1. MgAl4SiAs6 in P-421m: DFT-r2SCAN E_f -0.5 eV atom⁻¹
2. Rh₄₈CsTe₈ in No. 10: r2SCAN+rVV10 theoretical density 9.60 g/cc, energy relative to the most stable decomposition products 61 meV/atom, cohesive energy 5.35 eV atom⁻¹, electronic density of states at the Fermi level N(EF) 1.17 per eV per atom
3. GaGe₂Si₁₅Te₂ in No. 36, (021)-oriented surface: r2SCAN+D4 (remark: may be polar) surface energy σ 1.4 J/m²
4. Y₂SrGe₄O₁₂ in No. 125: DFT-r2SCAN E_f -2.6 eV atom⁻¹
5. Mg₄₅ScY₁₂ in No. 160: DFT-r2SCAN (remark: the magnetic order is undecided) maximum local moment m_max 0.27 μ_B, volume magnetization μ0M 0.01 T, abs(P(EF)) 9 %
6. Li4Bi3SbSe8 in R-3m: r2SCAN+rVV10 theoretical density 6.17 g/cc, energy relative to the most stable decomposition products 4 meV/atom, cohesive energy 3.19 eV atom⁻¹
7. MgBeTe2 in Pna21: DFT-r2SCAN calculated band-gap energy 3.0 eV
8. Ba2YO3 in P-3m1: r2SCAN+rVV10 theoretical density 6.39 g/cc, energy relative to the most stable decomposition products 91 meV/atom, cohesive energy 5.87 eV atom⁻¹, electronic density of states at the Fermi level N(EF) 0.24 per eV per atom
9. CuV2O6 in P-1: r2SCAN+U+rVV10 modulus of rigidity 48 GPa, Young's modulus 120 GPa
10. Sn₃Zn₂CdN₆ in No. 7: DFT-HSE06 calculated band-gap energy 1.1 eV
11. Ag16Cd7PdGe8S32 in P1: r2SCANh theoretical density 4.81 g/cc
12. Mo₃Ni₂Li₂O₁₂ in No. 2: r2SCAN+U net spin moment 0.0 Bohr magnetons per atom